Calculations on La incorporated on the Al sublattice in wurtzite AlN (P6₃mc, #186) (zero net charge) with HSE06 (remark: from a small supercell, whose images affect the defect strongly) yield an on-site IFC of La (softest axis) of 20.3 eV/Å², an on-site force constant of La along the intermediate principal axis of 20.5 eV/Å² and an on-site force constant of La along the stiffest direction of 20.5 eV/Å². With r2SCAN, we obtain for interstitial O near the interface of amorphous Al2O3 on amorphous InGaZnO4 (1.5 Å into the amorphous InGaZnO4 from interface 1, bonded to 1 O at charge +2, bonded to 1 Al + 1 Ga at charge -2) (remark: one site in one model; a metastable level in HSE06; the glass itself may hold the carrier; includes a wider rearrangement of the stack; not converged with the cell's size; the same calculation in HSE06 missed its lab check) a Fermi level above the amorphous InGaZnO₄ VBM at which charge states +1 and 0 have equal formation energy of 0.82 eV. With r²SCAN with half a core hole, we obtain for an O atom (neighbours Zn at 1.96 Å (which has 4 O), In at 2.02 Å (5 O), In at 2.12 Å (6 O)) in amorphous In-Ga-Zn oxide (In:Ga:Zn = 4:1:1) (defect-free, quenched sample 2, 1 eV broadening, energy scale calibrated to ZnO's measured peak) (remark: not checked against measurements; a learned potential made the glass) an O K-edge absorption cross section at the 1st of 3 peaks of 1.18 Mb, an oxygen K-edge photoabsorption cross section at peak 2 of 3 of 0.61 Mb and an O K-edge XANES intensity at the top of peak 3 of 3 (as a cross section) of 0.74 Mb. Calculations on an O atom (bonded to 1 Ga and 2 Zn; 2.84 Å from the defect) at interstitial H (charge +1; as a hydroxyl; nearest metals Zn at 2.4 Å, Zn at 2.5 Å, In at 2.6 Å, Ga at 2.6 Å and In at 2.7 Å) in a-InGaZnO (In:Ga:Zn = 1:3:2) with r2SCAN (remark: not checked against measurements; a learned potential made the glass; without the cell's charged background, about 0.2 eV higher per unit of positive charge; with the core hole its sign may differ) yield an initial-state ΔBE(O 1s) vs. the O mean in the defect-free film of -0.65 eV and an initial-state O 1s core-level binding energy shift relative to the same atom in the defect-free structure of 0.06 eV.